1. Ba2ZrTiO6 [Fm-3m], +1.5% uniaxial strain along [111], other dimensions held: DFT (PBEsol) strain energy 2.826 meV/atom, stress along the uniaxial loading direction (positive for tension) 4.411 GPa
2. BaZnOTe [P3m1]: DFT (PBEsol) lowest optical phonon frequency at Γ (imaginary shown as negative) 67.07 1/cm, average ε_∞ 6.477, average lattice thermal conductivity at 300 K 3.058 W/m-K, lattice contribution to the thermal conductivity normal to the c axis at 300 K 3.543 W/m-K, c-axis lattice thermal conductivity at 300 K 2.089 W/m-K, Tr(κ_L)/3 at 300 K with zero isotopic mass variance 3.083 W/m-K
3. PtGe2 [Fm-3m]: DFT (PBEsol) bulk modulus B 131 GPa
4. Ca₈SeSTe₆ [Pmm2]: DFT (PBEsol) CBM effective mass 0.52 m_0
5. Ti6AuAs2 [P-62m]: r²SCAN+SOC density of states within about 0.2 eV of the Fermi energy 0.648 states/eV per atom
6. CdAgGaSe2S [P1], on the lattice of MgAgGaSe2S: HSE06 hybrid DFT calculated smallest valence-to-conduction band gap at the same k-point 1.198 eV
7. YRhIn2 [Cmcm], -0.8% biaxial strain in the (100) plane: r2SCAN meta-GGA volume per atom 21 A^3/atom
8. MgZn₃O₄ [P4̄3m], at p = 6 GPa: r2SCAN meta-GGA volume per atom 11 A^3/atom
9. RbCsSe [P4/nmm]: TASK (remark: doubtful) hole effective mass m_h* harmonically averaged over directions 2.646 m_0
10. GaAlInB₂N₅ [Cm], ε_biax = -2.4% in the (001) plane: DFT (PBEsol) calculated band gap 1.9 eV
11. HfSiO4 [I41/amd]: HSE06 hybrid DFT calculated band gap 7.2 eV; vs lab value: HfSiO4 (amorphous): band gap = 6.0 eV
12. Hg5SeTe4 [R3m]: r2SCAN meta-GGA lowest optical phonon frequency at Γ (imaginary shown as negative) 15.22 1/cm
13. TiTa₂W₃ [P4/mmm]: DFT (PBEsol) volume per atom 16 A^3/atom
14. TiV2RuN4 [P-3m1]: r²SCAN+SOC volume per atom 9 A^3/atom
15. In₃Ga₂N₄As [R3m], ε_[0001] = +1.5%, uniaxial: HSE06 hybrid DFT density of states within about 0.2 eV of the Fermi energy 0.050 states/eV per atom, strain energy 2.096 meV/atom, stress along the uniaxial loading direction (positive for tension) 3.000 GPa
16. Y₂PtCu [Fm3̄m]: HSE06 hybrid DFT (remark: doubtful: it includes the strain energy of another functional's geometry) E_form -0.9 eV/atom
17. Mg2HfO4 [C2/m]: PET-OMAD-S (machine-learned potential) volume per atom 13 A^3/atom
18. c-zirconium(IV) nitride, ε_biax = -1% in the (001) plane: Hartree-Fock lowest optical phonon frequency at Γ (imaginary shown as negative) 107.3 1/cm
19. Au₃CuAg₂ [C2/m], ε_[010] = +1.5%, uniaxial: r2SCAN meta-GGA volume per atom 16 A^3/atom
20. Hf₂V₂CN₂ [Imm2]: DFT (PBEsol) density of states within about 0.2 eV of the Fermi energy 0.570 states/eV per atom, Voigt–Reuss–Hill shear modulus 131.0 GPa, aggregate Young's modulus Y (VRH) 331.9 GPa, Poisson's ratio (Hill) 0.267, isotropic aggregate V_P 6.329 km s⁻¹, transverse acoustic velocity v_T in polycrystalline form 3.571 km s⁻¹
21. PdCuBiO [P4/nmm]: LDA (VWN) density of states within about 0.2 eV of the Fermi energy 0.515 states/eV per atom
22. CaHfSb₂ [R3m]: DFT (PBEsol) c13 49.64 GPa, c33 95.28 GPa, c44 39.74 GPa, Poisson's ratio (Hill) 0.302, isotropic aggregate V_P 3.688 km s⁻¹, transverse acoustic velocity v_T in polycrystalline form 1.964 km s⁻¹
23. WPt2Ni2 [C2/m]: SevenNet-0 (machine-learned potential) (remark: doubtful: it relaxed to a cell whose proportions differ from the given one's by over 8%) volume per atom 14 A^3/atom
24. SrSnPbTe₃ [Imm2]: PET-OMAD-S (machine-learned potential) volume per atom 34 A^3/atom